DFT results

compound  symmetry  functional  result
AuInS2  P2/c  r2SCAN  conduction-band effective mass 0.27 m_0
AgAsS2O8  R-3, #148  r2SCAN  shear modulus 22.1 GPa; E 56.9 GPa; transverse contraction ratio 0.29; ρ 4.24 g/cm3; bulk modulus of elasticity 40.6 GPa; universal anisotropic index 0.82
Na2LiNp3S6  C2/m  HSE06  calculated lowest direct bandgap 1.65 eV
La2Pd4SnSi3  P-4m2  r2SCAN  electron occupation of the 5d subshell per lanthanum atom 2.1; centre of gravity of the occupied La 5d states with respect to the Fermi energy -2.55 eV; electron occupation of the 4f subshell per lanthanum atom 0.2; centre of gravity of the occupied La 4f states with respect to the Fermi energy -2.11 eV; electron occupation of the 4d subshell per palladium atom 9.2; centre of gravity of the occupied Pd 4d states with respect to the Fermi energy -3.79 eV
K2ScCrO4  P2/m, #10  r²SCAN+U  net magnetic moment μ 0.0 μ_B/atom
SrCaSi  P4/nmm, #129  r2SCAN  bandgap (r2SCAN, SOC not included) 0.61 eV
Y2(CN2)3  C2/m  r2SCAN  shear modulus 46.3 GPa; E 122 GPa; transverse contraction ratio 0.31; ρ 3.53 g/cm3; bulk modulus of elasticity 96.3 GPa; universal anisotropic index 2.0
V6AlSb  Amm2  r2SCAN  3d-projected local density of states at the Fermi level per eV per vanadium atom 0.61; 3p-projected local density of states at the Fermi level per eV per aluminum atom 0.12; 5s-projected local density of states at the Fermi level per eV per antimony atom 0.004; 5p-projected local density of states at the Fermi level per eV per antimony atom 0.048
GaGeBr3  Cmcm  r²SCAN+rVV10  volume 28 Å³/atom
Ba5Cd2Sb4O2  C2/m, #12  HSE06  calculated lowest direct bandgap 0.47 eV; calculated Eg (with SOC) 0.36 eV; calculated minimum vertical band gap in the presence of SOC 0.43 eV
BaAg2GeSe2S2  C2, #5  r²SCAN+rVV10  c-axis electron effective mass 0.32 m_0; effective mass of electrons along the crystallographic b axis 0.41 m_0; effective mass of electrons normal to the (100) plane 0.41 m_0
AgMn2Cl6  P-31m, #162  r²SCAN+U  reflectance (λ = 450 nm) 7 %; reflectance (λ = 550 nm) 7 %; reflectance (λ = 633 nm) 6 %; reflectance (λ = 650 nm) 5 %
IrB3  P-6m2  r2SCAN  resistivity–mean free path product along the worst axis 11.5 ×10⁻¹⁶ Ω m²
ScTi3  Pmm2, #25  r2SCAN  intraband plasma frequency 2.66 eV; rms Fermi velocity ⟨v_F²⟩^(1/2) 2.72 ×10⁵ m/s; product of resistivity and mean free path 20.3 ×10⁻¹⁶ Ω m²; min. plasma freq. 2.28 eV; maximum Drude plasma frequency 2.90 eV; ρ × λ (best axis) 17.4 ×10⁻¹⁶ Ω m²
K2Ge3As3  Pnnm  r²SCAN+rVV10  energy above the convex hull 0.0 meV/atom; cohesive energy per atom 3.29 eV/atom; ρ 4.00 g/cm3
Sr5CaS6  C2/m, #12  r²SCAN+rVV10  energy separation between the two highest valence bands 0.00 eV
KSr2TaO5  Immm, #71  r2SCAN  volume 16 Å³/atom
C12H13NO3S  P21, #4  r²SCAN+rVV10  electron occupation of the 2p subshell per carbon atom 2.7; occupied C 2p band center relative to the valence band maximum -4.74 eV; electron occupation of the 1s subshell per hydrogen atom 0.7; occupied H 1s band center relative to the valence band maximum -5.30 eV; electron occupation of the 2p subshell per oxygen atom 4.6; occupied O 2p band center relative to the valence band maximum -3.86 eV
Be2PH  Pm, #6  r2SCAN  energy separation between the two highest valence bands 0.03 eV
Eu3VO5(OH)3  P21/m, #11  r2SCAN  5d-projected local density of states at the Fermi level per eV per europium atom 0.041; 4f-projected local density of states at the Fermi level per eV per europium atom 4.27; 3d-projected local density of states at the Fermi level per eV per vanadium atom 0.063; 2p-projected local density of states at the Fermi level per eV per oxygen atom 0.078; 1s-projected local density of states at the Fermi level per eV per hydrogen atom 0.002
Ba4CoTa10O30  Imm2  r²SCAN+U  conduction-band effective mass 0.62 m_0
MgMoB4  P6/mmm, #191  r2SCAN  real part of the dielectric function at 633 nm -3.1; imaginary part of the dielectric function at 633 nm 14
Ta6GaSb  Pm-3, #200  r2SCAN  formation energy -0.1 eV/atom
WNiIr  Imm2  r2SCAN  wavelength of the reflectance dip 420 nm; reflectivity at the dip 57 %